DFT results

formula  symmetry  system  theory  remark  result  experiment
hexagonal pentatitanium trisilicide  -  -  MS-PBEl  -  electronic density of states near the Fermi level (within about 0.4 eV) 0.642 states/eV per atom  -
NiAs-type ScTe  P63/mmc  Sb substituting for Sc, 1 in 18  DFT-r2SCAN  doubtful: it includes the strain energy of another functional's geometry  substitution energy 3.54 eV  -
Pd₉MnCa₂  #123  neutral vacant Pd site (site 3 of 4), 24-site supercell  DFT (LDA)  -  electronic density of states near the Fermi level (within about 0.4 eV) 0.819 states/eV per atom; electron spin polarization in an energy window around EF 1.07 %; total spin moment ms of the cell 8.911 μ_B; maximum local spin moment 3.742 μ_B  -
FePd2Ni6  C2/m  (100) surface, 10.2 Å film  HISS  -  calculated energy band gap 0.00 eV  -
LuTaO₄ (lutetium tantalate)  #88  -  MACE-MPA-0 (machine-learned potential)  -  c11 277.6 GPa; c12 131.2 GPa; c13 70.90 GPa; c33 224.4 GPa; c44 24.16 GPa  -
Sb₂Se₃ (antimony selenide)  #11  (010)-oriented surface, film thickness 6.0 Å  optB88-vdW  doubtful: it includes the strain energy of another functional's geometry  specific surface energy 0.46 J/m^2  -
BaSi₄O₉  #188  Bi-for-Si substitution (6-fold site), substituted fraction x = 1/8  MACE-MPA-0+D3(BJ) (machine-learned potential)  -  substitution energy 5.76 eV  -
W₃NbS₃Se₅  #156  N-for-S substitution (site 1 of 3), substituted fraction x = 1/9  r2SCAN+D3(BJ)  -  electronic density of states near the Fermi level (within about 0.4 eV) 0.296 states/eV per atom  -
YVO4  I41/amd  Pt substituting for V, 16.7% Pt  DFT-r2SCAN  -  calculated widest DOS gap near the Fermi level EF 0.860 eV; calculated gap between the highest occupied and lowest unoccupied levels 0.860 eV  undoped YVO4 (I41/amd): optical gap 4.0 eV (absorption edge, approximate)
Ga₆InSb₇  #1  neutral vacant Sb site (site 4 of 4), 28-atom cell, chemical potentials of the pure elements  DFT-r2SCAN  -  E_form 2.85 eV  -
TiZrN  #59  C-for-N substitution, substituted fraction x = 1/8  DFT-HSE06  -  substitution energy 1.57 eV  -
GaAl2P2Sb  Cm  (010) surface, 4.0 Å film  DFT-PBEsol  -  electron affinity (EA) 3.80 eV  -
Be₃MnSe₄  #215  -  DFT-PBEsol  not the ground state  E_f -0.61 eV per atom  -
Al₆Ga₂B₈CN₁₅  #1  -  DFT-PBEsol  doubtful  maximum local spin moment 0.063 μ_B  -
ordered Hf₀.₂₅Zr₀.₂₅Ti₀.₅NiSi  #8  -  BLYP  -  calculated energy band gap 0.00 eV  -
SnNi₉Hf₂  #123  -  SOGGA  -  electronic density of states near the Fermi level (within about 0.4 eV) 0.363 states/eV per atom  -